Computed values

Formula; Space group; System; Method; Remark; Result
amorphous-phase GeSe2; -; one H2O molecule; r2SCAN on r2SCAN+rVV10 geometries; "not checked against measurements; a learned potential made the glass"; solution energy E_sol at the lowest-energy site (gas-phase reference, negative = bound, median over 5 simulation cells) -0.38 eV
Mn occupying Al sites at the coincidence-lattice interface of RuAl(110) against Si-terminated SiC(111) of the 3C polytype; -; area per solute 1.64 nm², supercell with 13:20 surface cells, rotation angle 16.1°, in-plane strains in SiC of 0.8% and -1.3%; PBEsol; "not checked against measurements; an idealized interface, with no sites tried inside the SiC"; lowest segregation energy, referenced to a substitutional site in bulk RuAl (negative values favour segregation) -0.01 eV
rutile SnO2; P42/mnm; Al on Sn's site next to Ta on Sn's site, charge +1, spin 1/2, about Cs symmetry, nucleus: Sn with 6 O at 2.07 to 2.08 Å, 4.6 Å from the atom with the most spin; r2SCAN on HSE06 geometries; the isotropic part lacks core polarization; "isotropic ¹¹⁹Sn hyperfine coupling constant A_iso 27.5 MHz; anisotropic part (A∥ − a)/2 of the ¹¹⁹Sn hyperfine interaction 0.57 MHz"
α-quartz SiO2; P3221; C on Si's site next to Hf on Si's site, charge +1, spin 1/2, about C1 symmetry, nucleus: Hf with 4 O at 1.89 to 2.04 Å, part of the defect, 2.94 Å from the atom with the most spin; DD-PBE0 on HSE06 geometries; -; Voronoi atomic spin population ρ -0.001 electrons
P21/c monoclinic phase of HfO2 with Mg dopants on 3.12% of cation sites and Mo co-dopants on 3.12%; -; stress-free, Hf30MgMoO64 SQS supercell, one configuration; LDA; not checked against measurements; "shortest pseudocubic lattice parameter 5.040 Å; intermediate pseudo-cubic cell parameter 5.130 Å; pseudocubic long-axis length 5.207 Å"
gallium nitride; -; Be–Sc complex (Be_{Ga}–Sc_{Ga}), N↑ − N↓ equivalent to 1 μB at q = 0 and 0 μB at q = -1; HISS; such values missed their lab check; "vertical emission energy for radiative electron capture at charge state 0 1.91 eV; vertical absorption energy for exciting a valence band electron to the defect at charge 0 2.15 eV"
ZnO (P63mc) at a doping level of 2.6×10²¹ cm⁻³ (6.25% substitution of Zn by Bi); -; periodic dopants in the neutral charge state, lattice vectors of the r2SCAN-relaxed undoped host, spin-orbit effects omitted; HSE06 on r2SCAN geometries; "not checked against measurements; the Fermi level is uncertain"; EF − EC 1.044 eV
Sn on Ti's site in amorphous Ti47N33O20; -; mean over sites; r2SCAN; a learned potential made the glass; "QTAIM charge of Sn 0.67 e; Bader volume of Sn 17.5 Å3; magnetic moment per Sn atom 0 Bohr magnetons; distance between Sn and the closest atom 2.18 Å"
orthorhombic dimolybdenum carbide; No. 60; vacancy-assisted Be migration, Mo-site substitution plus Mo vacancy, a < c < b cell convention; r2SCAN; not checked against measurements; impurity–vacancy binding energy (positive if attractive) 0.32 eV
reaction Ni(CH2CHCH2)(Cp)* → Ni(cyclo[CCHCHCHCH])(CH2CHCH2)* + H* on Ni/Si-terminated NiSi(111) precovered with 2.6 H per nm²; -; periodic surface cell of 1.16 square nanometres; harmonic transition-state theory on rev-vdW-DF2; "this method missed its lab check on clean surfaces' barriers; the layer rearranges into a higher form than its reference, and a lower one may exist; may be too fast, as any rise to the separated fragments isn't counted"; "log10 of the forward rate coefficient in s⁻¹ at 200 °C 5.0; log10 of the forward rate coefficient in s⁻¹ at 300 °C 6.5; log10 of the forward rate coefficient in s⁻¹ at 400 °C 7.6"
MeCpH* on Rh(100); -; MeCpH: 1-methylcyclopentadiene; optB88-vdW//rev-vdW-DF2; the same calculation in rev-vdW-DF2 missed its lab check on binding energies; "harmonic Gibbs free energy of adsorption at 10 Pa and 200 °C -1.18 eV; harmonic Gibbs free energy of adsorption at 10 Pa and 300 °C -0.89 eV; harmonic Gibbs free energy of adsorption at 10 Pa and 400 °C -0.61 eV"
amorphous indium gallium zinc oxide with an atomic ratio of In:Ga:Zn = 5:1:3; -; O atom (of those within 4 Å) whose 1s level changes most at an O vacancy (charge 0); r2SCAN with a full core hole; "such values missed their lab check; a learned potential made the glass; some sites may ionize in a larger cell; some sites aren't minima in HSE06"; "⟨E_onset⟩ of the O K edge (mean of 21 sites, σ_abs = 0.25 Mb, broadening 1 eV, aligned to exp. ZnO peak) 531.57 eV; O K-edge onset (σ = 0.25 Mb, 1 eV broadening, calibrated to expt. ZnO peak, min. of 21 sites) 530.71 eV; max E_onset of the O K edge (21 sites, σ_abs = 0.25 Mb, broadening 1 eV, aligned to exp. ZnO peak) 532.50 eV; spread (1 s.d.) of the X-ray absorption onset at the oxygen K edge among 21 sites 0.43 eV; average O K-edge NEXAFS onset energy (6 sites each bonded to 2 In and 1 Ga, 0.25 Mb cross-section criterion, 1 eV broadening, aligned using the experimental ZnO peak) 531.70 eV; average O K-edge NEXAFS onset energy (5 sites each bonded to 3 In and 1 Zn, 0.25 Mb cross-section criterion, 1 eV broadening, aligned using the experimental ZnO peak) 531.07 eV"
Al3Ti; I4/mmm; free-standing 2.97 nm thick (112) film, D022 structure, 13 atomic layers; RPBE on rescaled r2SCAN geometries; functionals differ widely on its moments; maximum atomic magnetic moment 0.00 Bohr magnetons
SiHI2 adsorbed on Si-terminated PtSi(011) (b < a < c) precovered with 5.1 F nm⁻²; -; periodic surface cell of 1.58 square nanometres; rev-vdW-DF2; this method missed its lab check on clean surfaces; "formation energy referenced to gas-phase HI, SiH4 and H2 -1.92 eV; weakening of adsorption relative to the clean surface (positive if weaker) 0.73 eV"
gas-phase ion-pair formation e⁻ + SnH(NMe2)2 → SnH(NMe2)⁻ + NMe2⁺ (rearranged) + e⁻; -; -; CCSD(T)//ωB97X-D3(BJ); not checked against measurements; minimum energy thermochemically required for the reaction at 0 K 6.16 eV
diffusion of the interstitial C along the coincidence interface of tetragonal WSi2(110) with Si-terminated 3C-SiC(111); -; matched at 4:9 surface cells, rotated by 0.2°, SiC strained by -1.7% and -2.5%; r2SCAN; "this method missed its lab check; an idealized interface"; "migration activation energy Ea,m parallel to [-111] 2.31 eV; Em (in-plane, ⊥ [-111]) 2.31 eV; migration barrier along the easiest direction, referenced to bulk 1.42 eV; migration barrier in the easiest direction minus the bulk's, plus the segregation energy -3.20 eV"
(001)-oriented polar orthorhombic Hf0.5Zr0.5O2 (space group Pca2_1) between short-circuited nitrogen-terminated TiN(111) electrodes; -; 10 cation planes thick, ordered alloy, rock-salt TiN strained to fit the film, abrupt single-domain model, polarization counted from cubic fluorite, at the interface that the polarization points toward; r2SCAN+rVV10; "not checked against measurements; an electrode reconstructed; the film reconstructed here"; "number of contacts per unit area between film Zr and electrode N atoms 7.6 per nm²; length of the shortest contact between zirconium in the film and nitrogen in the electrode 2.30 Å; mean contact distance d(Zr_film–N_electrode) 2.60 Å; number of contacts per unit area between film Zr and electrode Ti atoms 11.4 per nm²; length of the shortest contact between zirconium in the film and titanium in the electrode 3.13 Å; mean contact distance d(Zr_film–Ti_electrode) 3.52 Å"
Al(N(CH3)2)2Cp adsorbed on Al-terminated D023-ZrAl3(110); -; -; RPBE//rev-vdW-DF2; the same calculation in rev-vdW-DF2 missed its lab check; "formation energy relative to gas-phase Al(N(CH3)2)2Cp -1.10 eV; E_f (vs. Al(s), CH4(g), NH3(g), H2(g)) 9.86 eV"
reaction Ni(CH2CHCH2)Cp(g) → Ni(s) + CpH(g) + 1/3 CH3CHCH2(g) + C2H2(g); -; -; r2SCAN+rVV10//rev-vdW-DF2; this method missed its lab check, putting depositions too far uphill; "ΔE_elec of reaction 1.82 eV; reaction free energy at 200 °C with each gas at 1 bar 0.69 eV; reaction free energy at 300 °C with each gas at 1 bar 0.48 eV; reaction free energy at 400 °C with each gas at 1 bar 0.27 eV"
hydrogen diffusion along the Σ5 (310)[001] symmetric tilt grain boundary in fcc aluminum; -; -; r2SCAN; this method missed its lab check; "activation energy Q for diffusion parallel to [001], incl. any defect formation 0.28 eV; activation energy Q for diffusion parallel to [1-30], incl. any defect formation 0.33 eV; change in diffusion activation energy from bulk to boundary (direction of lowest activation energy) 0.07 eV; activation energy of the triple product sδD_gb minus that of bulk diffusion (easiest direction) -0.30 eV"
ordered Hf0.5Zr0.5O2; No. 7; Rh at the Hf position (Rh_{Hf}), polar orthorhombic phase, Hf and Zr in alternate (001) planes, charge 0, spin 1/2, about C1 symmetry, nucleus: Zr with 7 O at 2.06 to 2.29 Å, 3.62 Å from the atom with the most spin; HSE06; -; "Voronoi atomic spin population ρ 0.006 electrons; s contribution to the site's PAW-sphere spin magnetisation 0.002 electrons; atomic p spin population ρp (PAW sphere) 0.001 electrons; Nd↑ − Nd↓ in the atom's PAW sphere 0.004 electrons"
perovskite BaZrO3 supercell of 8 formula units with 1 Zr replaced by Ca and 1 O removed; -; Pm-symmetry configuration, lowest in energy of those found, stress σ = 0, pseudocubic directions with c ≥ b ≥ a; PBEsol; the same calculation in PBEsol on the r2SCAN+rVV10 structure missed its lab check; "optical dielectric constant ε_opt (E ∥ a) 4.75; electronic dielectric constant ε∞ along b 4.72; optical-frequency dielectric constant for E ∥ c 4.80"
HfO2 (amorphous) contacted on both sides by Ti3AlC(001); -; "C atom (bonded to 6 Ti at 2.07 to 2.12 Å; 2.9 Å from the defect's centre; 2.0 Å into the electrode from the electrode's outer plane) at interstitial H (4.0 Å into the electrode from the electrode's outer plane) in a stack"; LAK ΔSCF on r2SCAN geometries; "atoms' shifts narrowly missed their lab check; one small model of the interface; the stack's own moments are left out"; "C 1s CEBE (zero at EF, scale calibrated to one measured line) 282.18 eV; C 1s XPS peak shift on the binding-energy scale, measured from the mean position inside the defect-free electrode 0.07 eV"
cubic (zinc-blende) ZnS(110) with one H2S per top Zn, 1/3 dissociated as SH + H; -; etch step *Zn + *SH + HF(g) + HF(g) → *Zn-F + HF(g) + H2S(g) (HF turning SH into H2S, with a second HF as the proton's relay), in-plane supercell area: 1.22 nm2; rev-vdW-DF2//r2SCAN+rVV10; "not checked against measurements; a better way to the gas may need less; a lower path may exist; other bonds change too; the products lie above the transition state; the reference surface relaxed to a lower form; the saddle covers only part of the step"; highest overall barrier between any state and a later state, with the desorption step counted 1.80 eV